First-principles data

1. Pd2Tl (Pnma), r2SCAN structure, axes b < a < c: r²SCAN + spin-orbit coupling a-axis ρ₀λ figure of merit in the constant-mean-free-path approximation 33.0 ×10⁻¹⁶ Ω m², resistivity–mean free path product for transport along b, constant-λ approximation 13.0 ×10⁻¹⁶ Ω m², ρ₀λ product along c (constant mean free path approximation) 10.9 ×10⁻¹⁶ Ω m², resistivity-mean free path product ρλ in the constant-λ approximation (from the orientationally averaged conductivity) 15.1 ×10⁻¹⁶ Ω m²
2. electron-attachment-induced cleavage of vapor-phase InOBr into neutral InBr and the atomic oxygen anion: CCSD(T)//ωB97X-D3(BJ) (remark: not checked against measurements) thermochemical threshold Eth(0 K) 0.90 eV
3. low-density non-crystalline InGaZnO₄ (mass density 5.24 g/cm³), O atom (bonded to 2 Ga and 1 Zn at 1.87 to 1.97 Å), melt-quench model no. 1, without defects: LAK on r²SCAN geometries (remark: such values missed their lab check; a learned potential made the glass) oxygen-17 quadrupolar coupling C_Q 3.58 MHz
4. the gas-phase reaction SiF3N(CH3)2 → CH3NCH2 + SiHF3: r²SCAN+rVV10//PBE0-D3(BJ) (remark: not checked against measurements) enthalpy of reaction at 298 K 175.8 kJ/mol
5. Si₄O₅N₂/Si(001) interface with a nearby oxygen vacancy, 1.9 Å into the amorphous Si4O5N2 from interface 1, total charge 0, reaction: Si-Si + H2 → Si-H + H-Si: HSE06 + transition-state theory with a kT/h prefactor (remark: one path at one site in one model; not checked against measurements) common logarithm of the forward rate coefficient in s⁻¹, with zero-point correction, at 125 °C -10.0, common logarithm of the forward rate coefficient in s⁻¹, with zero-point correction, at 400 °C -0.4, log10 of the ZPE-corrected reverse rate constant in s⁻¹ at 125 °C -13.1, log10 of the ZPE-corrected reverse rate constant in s⁻¹ at 400 °C -2.2
6. single N-for-O substitution in an amorphous oxide with cation composition In:Ga:Zn = 2:1:1, mean over sites, EF = Ec, versus ½N₂ and ½O₂: HISS (remark: a learned potential made the glass; not checked against measurements, and a related check on crystals missed; a single hole may be bound too weakly) E_form, charge state 0 4.91 eV
7. Si–O scission in SiH₃-OH by H₃PO₄(aq), 3 added explicit waters, c(etchant) = 1 mol/L, along the associative path: ωB97M-V/C-PCM//B3LYP-D4 (remark: this method missed its lab check) Gibbs free energy of activation ΔG‡ at 25 °C for the greatest climb from the reactants or any previously reached minimum 63.7 kJ/mol, log₁₀(k_TST/s⁻¹) per bond (25 °C, [etchant] = 1 M) 1.6
8. reaction Al(N(CH3)2)2(Me-amd)* → Al(N(CH3)2)2* + Me-amd* on Al-terminated θ-CuAl2(001), Me-amd: N,N'-dimethylacetamidinate: rev-vdW-DF2 breaking Al-N bond distance at the TS 2.91 Å, ν_imag of the transition state (magnitude, slab frozen) 68 1/cm, net Bader charge of the adsorbate at the transition state -1.61 e, zero-point energy contribution to the forward activation barrier 0.01 eV
9. Si(100)-(2×1) passivated with one Cl per dimer atom (two per dimer), etch step (*Si)2(*SiCl)GeCl + Cl2(g) → (*Si)2GeCl2 + *SiCl2 (Cl2 breaking the Ge-Si dimer bond; Ge in place of the reacting Si atom), periodic surface cell, 1.18 nm² in area: r²SCAN+rVV10 (remark: its electronic state is in doubt) zero-point correction to the activation barrier from the adsorbed state -0.03 eV, zero-point contribution to the energy of the transition state above the separated reactants -0.02 eV
10. polar Pca2₁ phase of Hf₀.₅Zr₀.₅O₂ with 6.25 cat.% Y and F on 3.12% of anion sites, σ = 0, single SQS configuration, Hf₁₅Zr₁₅Y₂O₆₂F₂: HSE06 (remark: not checked against measurements) a-axis lattice parameter 5.274 Å, b-axis lattice constant 5.063 Å, lattice constant c 5.098 Å
11. the reaction Ir(C2H4)2Cp(g) + 49/2 H2O2(g) → Ir(s) + 9 CO2(g) + 31 H2O(g): CCSD(T) with measured sublimation enthalpies reaction enthalpy ΔH at T = 298 K -82.39 eV
12. H₂S over fluorinated c-Y₂O₃(111) (bixbyite, 3.1 F_br per nm²), coverage 0.52 per nm², reacted: split into SH (on Y) and H (on O), 1 S-H bond opened: ωB97M-V//r²SCAN+rVV10 (remark: not checked against measurements; other products may be lower) ΔE_ads, reactive, from the gas phase (exothermic < 0) -1.95 eV